Within DFT-PBEsol, PbSn3In2Fe6 (Imm2) (remark: not the ground state) is found to have a mixing energy relative to Fe3InSn2 and Fe3InPb2 in the P6/mmm structure of 3.61 meV per atom, a Poisson's ratio (Hill) of 0.261, a speed of sound (longitudinal, polycrystalline) of 4.654 km/s, a S-wave velocity of the polycrystalline material of 2.646 km/s and a Debye temperature derived from elastic moduli of 337.6 K.